Relaxed structures from a DFT study of interstitial O near the interface of amorphous HfO2 on amorphous Al2O3

They can include metastable forms and reference structures, such as a clean host or a free molecule. Learned potentials proposed many of the starting structures, and made any amorphous part.

A periodic cell (Al52Hf40O159, charge +2), relaxed in HSE06:
251
Lattice="11 0 0 0 11 0 0 0 23.3476" pbc="T T T"
O 0.749 4.444 0.109
Hf 0.09 6.498 0.192
Hf 1.231 9.411 0.238
O 2.316 0.156 0.399
O 9.629 3.069 0.446
O 3.75 5.316 0.5
O 7.224 7.361 0.473
Hf 4.626 2.252 0.618
Hf 8.143 1.79 0.68
Hf 4.842 9.628 0.671
O 1.821 7.524 1.127
O 10.215 8.232 1.146
Hf 8.239 8.951 1.103
O 4.517 7.606 1.218
O 7.542 5.047 1.412
O 8.684 10.987 1.449
O 0.905 1.842 1.617
Hf 5.456 5.75 1.762
O 6.452 9.747 1.776
O 5.215 3.764 1.992
O 10.242 5.661 1.978
Hf 0.091 3.704 2.053
O 3.579 9.843 2.172
O 6.854 1.57 2.319
O 1.015 9.756 2.349
O 4.078 1.434 2.355
Hf 2.254 0.493 2.505
Hf 3.046 7.987 2.924
O 1.609 4.369 3
Hf 8.475 5.287 3.152
Hf 10.752 8.206 3.154
O 8.567 8.997 3.177
O 6.725 6.498 3.319
O 3.996 6.246 3.393
Hf 7.539 10.913 3.368
O 9.578 3.504 3.452
Hf 5.632 2.628 3.642
O 1.371 7.103 3.674
O 7.143 3.934 4.194
O 9.467 6.902 4.203
O 9.249 0.634 4.302
O 1.553 0.912 4.405
O 4.179 4.07 4.517
Hf 2.396 5.325 4.512
O 3.869 2.671 4.651
Hf 7.43 7.88 4.695
O 3.313 8.875 4.672
O 6.429 9.737 4.676
O 6.872 1.397 4.814
O 10.866 9.138 4.926
Hf 8.602 2.536 5.024
Hf 10.926 0.109 5.406
O 1.791 3.632 5.576
Hf 5.607 5.53 5.844
O 7.616 6.031 5.791
O 5.668 7.591 5.758
Hf 4.686 9.41 5.915
O 4.256 0.497 6.001
Hf 2.578 1.763 6.141
O 1.244 6.173 6.08
Hf 10.425 7.266 6.148
O 10.368 2.071 6.174
O 10.019 5.167 6.199
O 8.582 8.607 6.173
O 5.56 3.14 6.416
O 3.725 5.964 6.441
O 1.451 0.088 6.826
O 8.184 3.226 6.87
Hf 0.627 4.247 7.067
O 4.31 3.067 7.166
O 0.846 8.298 7.343
O 9.916 10.666 7.31
Hf 5.63 1.28 7.405
Hf 8.398 5.149 7.531
Hf 7.953 9.871 7.542
O 7.713 0.872 7.59
O 5.899 10.147 7.615
O 6.241 5.26 7.736
Hf 2.472 7.08 7.662
O 3.679 8.789 7.731
O 1.672 2.508 7.85
O 9.502 6.984 7.903
Hf 9.44 1.846 8.083
O 10.087 3.838 8.447
O 1.542 5.411 8.424
Hf 0.625 10.04 8.392
O 3.917 0.841 8.645
Hf 5.012 4.21 8.978
O 6.02 2.424 9.078
O 8.364 9.28 9.345
O 10.981 0.866 9.358
Hf 4.257 9.921 9.396
O 4.167 6.004 9.502
O 8.396 5.494 9.592
Hf 2.241 1.751 9.665
O 3.216 3.614 9.712
O 2.143 10.423 9.727
O 2.181 7.407 9.891
Hf 9.44 7.378 9.9
O 10.967 8.774 9.925
O 8.897 2.22 10.006
O 5.763 8.498 10.029
Hf 2.176 5.343 10.331
O 5.827 10.96 10.393
O 0.833 3.82 10.562
Hf 9.607 4.087 10.553
O 5.626 4.001 10.948
Hf 5.64 1.857 10.992
O 10.567 6.089 11.018
Hf 4.569 7.233 11.038
Hf 7.245 9.638 11.063
O 3.616 9.035 11.245
Hf 10.168 0.9 11.32
O 3.723 1.553 11.254
Hf 1.502 8.949 11.373
O 8.389 7.924 11.508
O 1.293 1.48 11.574
O 8.199 0.334 11.764
O 3.179 6.022 12.041
O 10.193 2.745 12.131
O 8.276 4.45 12.095
O 6.189 6.53 12.079
O 10.97 10.164 12.103
Al 0.894 3.213 12.237
Al 6.561 4.793 12.157
Al 2.738 1.227 12.739
O 6.468 2.095 12.796
Al 10.755 6.304 12.791
O 1.103 7.5 12.843
Al 7.53 7.372 13.011
O 6.833 9.119 12.996
O 0.668 4.811 13.106
O 2.117 10.478 13.208
Al 8.099 1.329 13.383
O 2.233 2.91 13.381
O 4.253 0.644 13.636
O 9.083 6.366 13.577
O 9.814 0.752 13.661
Al 2.715 6.63 13.666
O 6.608 4.622 13.917
Al 0.323 10.684 13.879
Al 8.397 4.545 14.017
O 3.553 8.203 13.977
Al 5.612 1.525 14.268
O 8.625 2.805 14.325
Al 3.569 10.025 14.253
O 4.37 5.878 14.486
O 7.014 0.452 14.569
Al 1.51 4.089 14.693
Al 6.822 9.683 14.687
O 6.758 7.342 14.753
O 0.839 1.197 14.905
Al 10.207 2.11 14.931
Al 4.892 7.537 15.034
Al 5.375 4.624 15.149
O 1.943 5.836 15.091
O 10.81 9.625 15.192
O 10.812 3.814 15.332
O 5.157 9.498 15.295
O 5.193 2.825 15.397
O 8.225 9.163 15.628
O 8.421 5.208 15.812
O 3.052 10.805 15.764
Al 8.212 7.294 15.911
Al 2.179 1.334 16.04
O 2.383 3.189 15.995
O 9.987 7.06 16.202
O 9.594 1.177 16.316
Al 10.235 5.179 16.441
Al 9.31 10.385 16.362
Al 0.059 8.437 16.471
O 4.327 7.336 16.697
Al 2.255 6.231 16.828
O 5.845 4.885 16.894
Al 4.351 10.3 16.972
O 1.62 7.897 17.127
Al 5.487 2.411 17.152
O 5.281 0.741 17.257
Al 7.63 4.65 17.337
O 7.229 2.84 17.358
O 0.72 5.459 17.355
O 7.371 7.172 17.504
Al 8.46 1.61 17.559
O 10.353 9.659 17.61
O 2.481 1.529 17.743
O 8.007 10.92 17.672
Al 2.533 3.371 17.775
Al 5.631 7.628 17.821
O 9.572 4.375 17.941
O 3.185 5.177 17.928
O 5.528 9.347 18.012
O 2.975 10.039 18.184
O 4.382 3.157 18.403
Al 4.902 4.981 18.458
Al 2.124 8.627 18.655
Al 6.864 10.194 18.765
O 1.17 3.495 18.945
Al 0.146 4.974 19.015
O 9.078 2.042 19.121
O 7.599 5.107 19.081
Al 2.691 0.461 19.221
O 5.379 6.579 19.192
Al 10.698 10.335 19.2
Al 7.96 6.943 19.307
O 0.861 0.583 19.527
O 9.666 6.943 19.543
Al 8.784 3.814 19.584
O 7.477 8.768 19.635
O 0.697 8.961 19.655
O 1.077 6.214 19.934
O 3.063 7.85 19.895
O 6.661 0.356 20.157
Al 1.014 2.243 20.166
O 2.759 1.912 20.284
Al 3.967 3.163 20.338
O 5.335 4.407 20.25
O 9.42 10.743 20.31
Al 0.002 7.537 20.429
Al 8.222 1.254 20.495
O 10.238 4.212 20.512
O 3.844 10.555 20.528
Al 2.662 6.236 20.72
O 7.809 3.025 20.88
Al 5.704 6.028 20.975
O 2.954 4.46 21.069
O 7.296 6.869 21.133
Al 3.972 8.808 21.11
Al 5.22 0.381 21.301
O 5.056 2.204 21.354
Al 7.215 8.619 21.369
Al 6.334 3.447 21.66
O 4.295 6.884 21.672
O 5.62 9.255 21.84
O 0.447 2.386 21.852
Al 9.558 10.594 22.042
O 0.137 8.059 22.145
O 8.47 0.957 22.246
Al 10.352 3.853 22.297
O 6.312 5.061 22.436
O 1.927 6.25 22.381
O 8.455 9.286 22.425
O 9.486 5.551 22.657
O 3.099 8.847 22.713
Al 2.509 4.469 22.848
O 0.069 10.883 22.819
O 5.079 0.411 23.12
Al 7.776 5.84 23.098
Al 1.266 1.497 23.199
O 2.821 2.73 23.228
O 6.531 2.663 23.276
Al 3.298 7.01 23.309

A periodic cell (Al52Hf40O159, charge +2), relaxed in HSE06:
251
Lattice="11 0 0 0 11 0 0 0 23.3476" pbc="T T T"
O 0.755 4.511 0.119
Hf 0.061 6.544 0.147
Al 3.277 7.133 0.055
Hf 1.163 9.443 0.342
Hf 4.748 2.328 0.401
O 9.68 3.077 0.475
O 3.786 5.435 0.504
O 2.384 0.145 0.62
O 7.041 7.273 0.552
Hf 8.198 1.798 0.749
Hf 4.495 10.052 1.005
O 1.717 7.496 1.122
O 10.093 8.271 1.084
Hf 8.053 8.955 1.084
O 7.566 5.019 1.446
O 4.282 7.799 1.518
O 8.598 10.94 1.456
Hf 5.525 5.788 1.64
O 0.971 1.961 1.671
O 6.301 9.83 1.77
O 5.191 3.754 1.923
O 4.435 1.209 2.002
O 10.246 5.792 2.029
Hf 0.041 3.792 2.076
O 1.056 9.492 2.429
O 7.023 1.718 2.486
Hf 2.436 0.898 2.751
O 3.486 10.084 2.759
O 1.581 4.361 3.037
Hf 2.747 8.215 2.999
Hf 10.597 7.996 3.072
O 8.424 8.924 3.131
Hf 8.355 5.229 3.267
O 4.058 5.869 3.316
O 6.623 6.452 3.356
Hf 7.386 10.888 3.372
O 9.522 3.494 3.471
Hf 5.411 2.631 3.625
O 1.262 6.989 3.683
O 3.481 2.051 4.11
O 7.043 3.888 4.241
O 4.368 4.77 4.217
O 9.348 6.841 4.237
O 9.067 0.52 4.351
O 1.288 0.821 4.405
Hf 2.314 5.314 4.575
O 6.295 9.667 4.641
Hf 7.38 7.867 4.704
O 6.634 1.336 4.903
O 3.246 8.396 4.889
O 10.771 9.006 4.864
Hf 8.46 2.451 4.997
Hf 10.759 10.966 5.414
O 1.798 3.609 5.555
Hf 5.62 5.541 5.847
O 7.623 5.988 5.777
O 5.697 7.575 5.886
Hf 4.612 9.326 5.941
O 4.141 0.361 6
Hf 2.483 1.639 6.001
O 5.262 3.2 6.006
O 10.246 1.979 6.134
O 1.229 6.142 6.123
O 10.025 5.13 6.206
Hf 10.407 7.241 6.15
O 8.524 8.618 6.155
O 3.724 5.859 6.551
O 1.37 0.007 6.773
O 8.097 3.173 6.838
O 4.189 2.959 6.953
Hf 0.629 4.197 7.089
Hf 5.613 1.286 7.178
O 0.82 8.262 7.348
O 9.86 10.593 7.344
O 7.673 0.822 7.522
Hf 8.399 5.092 7.519
Hf 7.887 9.824 7.563
O 5.842 10.15 7.573
O 6.255 5.109 7.712
Hf 2.467 7.043 7.689
O 1.626 2.439 7.79
O 3.659 8.752 7.779
O 9.45 6.985 7.884
Hf 9.392 1.791 8.052
O 10.051 3.777 8.408
O 1.492 5.387 8.448
Hf 0.604 10.003 8.392
O 3.898 0.832 8.587
O 5.93 2.41 8.905
Hf 4.918 4.195 8.908
O 10.942 0.835 9.336
O 8.357 9.252 9.357
Hf 4.266 9.945 9.373
O 4.12 6.001 9.467
Hf 2.252 1.711 9.596
O 8.412 5.467 9.571
O 3.151 3.598 9.693
O 2.135 10.409 9.706
O 2.134 7.385 9.907
Hf 9.434 7.353 9.892
O 10.95 8.765 9.937
O 8.832 2.197 9.982
O 5.769 8.488 10.009
O 5.877 10.952 10.338
Hf 2.112 5.342 10.363
O 0.774 3.811 10.545
Hf 9.591 4.042 10.532
O 5.656 4.002 10.833
Hf 5.682 1.856 10.874
O 10.584 6.078 11.002
Hf 4.568 7.219 11
Hf 7.247 9.613 11.067
O 3.776 1.53 11.202
O 3.619 9.023 11.214
Hf 10.181 0.855 11.296
Hf 1.509 8.932 11.367
O 1.322 1.467 11.525
O 8.386 7.893 11.504
O 8.226 0.296 11.758
O 3.194 6.013 12.034
O 10.187 2.695 12.107
O 8.279 4.435 12.07
Al 6.56 4.765 12.107
O 6.182 6.506 12.051
O 10.989 10.154 12.111
Al 0.89 3.177 12.208
Al 2.773 1.221 12.689
O 6.482 2.103 12.711
Al 10.764 6.286 12.776
O 1.114 7.485 12.834
Al 7.521 7.344 13.004
O 6.83 9.097 12.995
O 0.681 4.788 13.073
O 2.138 10.483 13.199
Al 8.125 1.337 13.346
O 2.246 2.895 13.345
O 4.272 0.65 13.611
O 9.094 6.342 13.562
O 9.828 0.741 13.668
Al 2.74 6.636 13.66
O 6.608 4.612 13.879
Al 0.347 10.691 13.883
Al 8.399 4.546 13.998
O 3.568 8.213 13.976
Al 5.631 1.555 14.202
Al 3.59 10.04 14.248
O 8.641 2.81 14.3
O 7.021 0.475 14.523
O 4.383 5.887 14.487
Al 1.531 4.085 14.666
O 6.775 7.316 14.748
Al 6.84 9.71 14.67
O 0.859 1.206 14.9
Al 10.223 2.115 14.917
Al 4.912 7.549 15.03
Al 5.395 4.63 15.135
O 1.952 5.838 15.073
O 10.835 9.632 15.2
O 10.836 3.82 15.318
O 5.183 9.507 15.29
O 5.228 2.824 15.38
O 8.238 9.175 15.612
O 8.442 5.202 15.802
O 3.087 10.827 15.76
Al 8.226 7.303 15.901
Al 2.202 1.35 16.032
O 2.411 3.201 15.979
O 10 7.073 16.204
O 9.628 1.195 16.309
Al 9.34 10.399 16.345
Al 10.259 5.183 16.43
Al 0.079 8.448 16.488
O 4.347 7.347 16.695
Al 2.278 6.245 16.811
O 5.867 4.886 16.884
Al 4.374 10.323 16.979
Al 5.521 2.42 17.146
O 1.649 7.913 17.139
O 5.317 0.751 17.288
Al 7.651 4.661 17.33
O 0.741 5.486 17.347
O 7.265 2.851 17.363
O 7.383 7.156 17.493
Al 8.501 1.625 17.557
O 10.373 9.684 17.615
O 8.039 10.939 17.635
O 2.503 1.551 17.739
Al 2.558 3.387 17.769
Al 5.649 7.638 17.822
O 9.612 4.376 17.936
O 3.212 5.184 17.9
O 5.553 9.355 18.012
O 3 10.072 18.187
O 4.422 3.176 18.411
Al 4.923 4.995 18.445
Al 2.163 8.655 18.665
Al 6.901 10.217 18.723
O 1.206 3.533 18.95
Al 0.183 5.015 19.015
O 9.14 2.03 19.119
O 7.641 5.114 19.076
Al 2.708 0.5 19.235
O 5.364 6.595 19.195
Al 10.725 10.373 19.206
Al 8.009 6.941 19.288
O 0.881 0.627 19.545
O 9.72 6.897 19.535
Al 8.845 3.816 19.562
O 7.592 8.788 19.551
O 0.719 8.989 19.639
O 1.126 6.245 19.942
O 3.079 7.912 19.95
O 6.719 0.404 20.105
Al 1.036 2.291 20.19
O 2.785 1.976 20.282
O 5.388 4.438 20.258
Al 4.003 3.205 20.353
Al 0.034 7.568 20.409
O 9.472 10.742 20.363
Al 8.287 1.257 20.513
O 10.296 4.197 20.522
O 3.786 10.621 20.553
Al 2.697 6.302 20.756
O 7.876 3.038 20.859
Al 5.697 6.088 20.993
O 3.022 4.529 21.104
O 7.296 6.912 21.114
Al 3.984 8.878 21.171
Al 5.288 0.296 21.253
Al 7.235 8.678 21.262
O 5.088 2.247 21.405
Al 6.406 3.487 21.606
O 5.666 9.371 21.591
O 4.33 6.99 21.746
O 0.511 2.394 21.904
O 0.122 8.112 22.126
Al 9.575 10.583 22.103
O 8.517 0.973 22.279
Al 10.39 3.842 22.31
O 1.953 6.323 22.393
O 8.415 9.277 22.43
O 6.305 5.077 22.458
O 9.461 5.539 22.661
O 3.125 8.961 22.845
Al 2.527 4.551 22.871
O 0.086 10.934 22.913
O 5.13 0.414 23.035
Al 7.779 5.824 23.135
O 6.673 2.704 23.241
O 2.847 2.793 23.247
Al 1.349 1.536 23.287

A periodic cell (Al52Hf40O159, charge +1, net moment 1 μB), relaxed in HSE06:
251
Lattice="11 0 0 0 11 0 0 0 23.3476" pbc="T T T"
Al 3.279 7.121 0.03
O 0.709 4.481 0.107
Hf 0.029 6.516 0.186
Hf 4.688 2.308 0.443
Hf 1.141 9.433 0.365
O 9.625 3.051 0.475
O 3.757 5.411 0.511
O 2.36 0.124 0.577
O 7.076 7.23 0.631
Hf 8.129 1.784 0.766
Hf 4.488 9.994 0.966
O 10.064 8.233 1.106
Hf 8.038 8.925 1.086
O 1.704 7.505 1.174
O 4.356 7.816 1.368
O 8.57 10.942 1.462
O 7.467 4.959 1.591
O 0.917 1.898 1.665
Hf 5.358 5.806 1.828
O 6.293 9.814 1.766
O 4.367 1.145 1.995
O 5.066 3.742 2.009
O 10.198 5.703 2.035
Hf 10.953 3.727 2.056
O 0.958 9.612 2.417
O 6.966 1.709 2.498
Hf 2.367 0.75 2.72
O 3.454 9.956 2.682
O 1.576 4.306 2.9
Hf 2.838 8.047 3.051
Hf 10.6 8.084 3.097
O 8.418 8.932 3.146
O 3.806 6.217 3.255
Hf 8.341 5.225 3.378
Hf 7.348 10.867 3.372
O 9.481 3.457 3.505
O 6.55 6.411 3.486
Hf 5.355 2.599 3.683
O 1.196 6.992 3.766
O 3.464 1.908 4.111
O 9.379 6.88 4.23
O 7.008 3.861 4.336
O 9.043 0.472 4.354
O 1.254 0.786 4.399
Hf 2.347 5.202 4.397
O 4.364 4.49 4.498
O 6.265 9.622 4.63
Hf 7.428 7.87 4.744
O 6.619 1.293 4.912
O 3.239 8.476 4.942
O 10.799 9 4.934
Hf 8.438 2.398 5.013
Hf 10.745 10.971 5.43
O 1.828 3.552 5.504
O 7.758 5.926 5.705
Hf 5.763 5.467 5.841
O 5.706 7.488 5.909
Hf 2.494 1.583 5.972
Hf 4.657 9.295 5.982
O 4.148 0.309 6.067
O 10.265 1.925 6.105
O 5.277 3.113 6.107
Hf 10.727 7.208 6.129
O 10.26 5.161 6.162
O 1.571 6.1 6.163
O 8.474 8.671 6.195
O 8.229 3.211 6.821
O 1.393 10.987 6.77
O 4.148 2.873 6.963
Hf 0.807 4.216 7.116
O 4.047 5.57 7.055
Hf 5.61 1.248 7.254
O 1.023 8.224 7.396
O 9.913 10.595 7.4
O 7.718 0.874 7.518
Hf 8.579 5.127 7.483
Hf 7.936 9.868 7.602
O 5.894 10.149 7.62
O 6.5 5.102 7.719
O 1.684 2.429 7.79
Hf 2.686 6.976 7.841
O 9.635 7.016 7.824
O 3.767 8.729 7.867
Hf 9.465 1.818 8.034
O 10.166 3.798 8.382
Hf 0.683 9.981 8.392
O 1.509 5.439 8.548
O 3.954 0.847 8.676
Hf 4.887 4.33 8.691
O 5.919 2.513 8.841
O 0.026 0.857 9.346
O 8.396 9.228 9.378
O 8.537 5.51 9.532
O 4.133 6.048 9.542
Hf 4.319 9.971 9.451
Hf 2.259 1.742 9.636
O 3.211 3.617 9.702
O 2.175 10.411 9.733
Hf 9.498 7.368 9.871
O 0.015 8.764 9.943
O 8.903 2.225 9.96
O 2.23 7.4 10.034
O 5.786 8.521 10.083
O 5.942 0.023 10.353
Hf 2.162 5.312 10.447
Hf 9.64 4.059 10.524
O 0.834 3.76 10.561
Hf 5.608 1.975 10.793
O 5.67 4.074 10.775
O 10.648 6.076 11.008
Hf 4.558 7.261 11.082
Hf 7.287 9.635 11.075
O 3.742 1.544 11.237
Hf 10.219 0.865 11.284
O 3.657 9.089 11.299
Hf 1.542 8.957 11.409
O 8.444 7.898 11.507
O 1.317 1.451 11.578
O 8.286 0.303 11.748
O 8.297 4.461 12.037
O 10.193 2.707 12.118
Al 6.571 4.791 12.06
O 3.23 5.991 12.103
O 6.207 6.538 12.069
O 10.989 10.153 12.124
Al 0.897 3.163 12.241
O 6.473 2.1 12.638
Al 2.769 1.216 12.725
Al 10.788 6.293 12.78
O 1.135 7.491 12.872
Al 7.56 7.358 12.998
O 6.878 9.111 13.002
O 0.71 4.792 13.073
O 2.133 10.473 13.226
Al 8.131 1.355 13.303
O 2.255 2.897 13.373
O 4.264 0.653 13.632
O 9.118 6.336 13.562
O 9.825 0.751 13.683
Al 2.748 6.637 13.7
O 6.605 4.609 13.843
Al 0.335 10.696 13.893
Al 8.395 4.558 13.976
O 3.587 8.214 13.982
Al 5.638 1.579 14.147
O 8.633 2.822 14.28
Al 3.6 10.04 14.261
O 7.023 0.501 14.49
O 4.387 5.893 14.514
Al 1.532 4.086 14.683
O 6.785 7.316 14.745
Al 6.846 9.741 14.665
O 0.857 1.211 14.902
Al 10.212 2.123 14.912
Al 4.929 7.553 15.039
Al 5.408 4.629 15.12
O 1.945 5.837 15.098
O 10.822 9.645 15.217
O 10.827 3.829 15.313
O 5.194 9.519 15.288
O 5.234 2.823 15.358
O 8.227 9.195 15.624
O 8.422 5.203 15.796
O 3.077 10.82 15.771
Al 8.206 7.323 15.915
Al 2.193 1.347 16.04
O 2.4 3.198 15.995
O 9.975 7.083 16.213
O 9.633 1.218 16.319
Al 10.23 5.183 16.43
Al 9.331 10.421 16.352
Al 0.052 8.456 16.503
O 4.332 7.374 16.693
Al 2.243 6.244 16.834
O 5.85 4.885 16.876
Al 4.354 10.322 16.995
Al 5.503 2.42 17.133
O 1.618 7.915 17.153
O 5.297 0.751 17.309
Al 7.633 4.66 17.328
O 7.244 2.854 17.355
O 0.704 5.491 17.357
O 7.358 7.171 17.499
Al 8.498 1.651 17.558
O 10.349 9.695 17.63
O 8.018 10.972 17.617
O 2.479 1.546 17.747
Al 2.536 3.383 17.785
Al 5.621 7.644 17.832
O 9.575 4.367 17.929
O 3.182 5.183 17.908
O 5.53 9.362 18.027
O 2.969 10.068 18.195
O 4.401 3.176 18.4
Al 4.899 4.992 18.442
Al 2.126 8.657 18.681
Al 6.879 10.251 18.705
O 1.164 3.533 18.95
Al 0.144 5.027 19.027
O 9.115 2.043 19.131
O 7.61 5.118 19.069
Al 2.684 0.499 19.242
O 5.317 6.588 19.181
Al 10.695 10.37 19.229
Al 7.995 6.961 19.284
O 0.859 0.621 19.549
O 9.715 6.872 19.512
O 7.623 8.849 19.52
Al 8.805 3.827 19.574
O 0.68 8.98 19.661
O 1.11 6.239 19.955
O 3.047 7.911 19.953
O 6.691 0.417 20.1
Al 1.005 2.288 20.19
O 2.755 1.984 20.276
O 5.35 4.439 20.261
Al 3.977 3.209 20.367
Al 0.007 7.549 20.43
O 9.449 10.768 20.383
Al 8.256 1.265 20.52
O 10.255 4.218 20.529
O 3.761 10.63 20.549
Al 2.681 6.295 20.774
O 7.846 3.035 20.872
Al 5.705 6.09 20.986
O 7.248 6.972 21.014
O 2.981 4.517 21.118
Al 7.217 8.71 21.222
Al 3.954 8.881 21.162
Al 5.261 0.311 21.254
O 5.063 2.246 21.404
Al 6.377 3.49 21.624
O 5.636 9.373 21.578
O 4.304 6.963 21.728
O 0.456 2.378 21.895
O 0.071 8.064 22.146
Al 9.528 10.594 22.125
O 8.45 0.971 22.29
Al 10.342 3.838 22.31
O 6.365 5.09 22.415
O 1.925 6.314 22.419
O 8.376 9.279 22.432
O 9.408 5.507 22.719
O 3.073 8.941 22.805
Al 2.488 4.534 22.886
O 0.052 10.914 22.91
O 5.118 0.414 23.033
O 2.8 2.771 23.244
Al 1.304 1.511 23.279
O 6.606 2.727 23.277
Al 7.75 5.715 23.328
